Simulation summary

Calculations on an In atom (with a share of the trapped electrons; neighbours O at 2.16, 2.16, 2.21 and 2.29 Å; nearest metal Zn at 2.79 Å; 1.71 Å from the defect) at an O vacancy (charge 0; the missing O was bonded to 1 In and 3 Zn; nearest metals Zn at 1.6 Å, In at 1.7 Å, Zn at 1.8 Å, Zn at 2.8 Å and Zn at 3.3 Å) in non-crystalline InGaZnO4 with LAK ΔSCF on r²SCAN geometries (remark: not checked against measurements; a learned potential made the glass; includes a lasting rearrangement of the glass) yield an In 3d core-level binding energy shift relative to the In average in the defect-free film of -0.54 eV.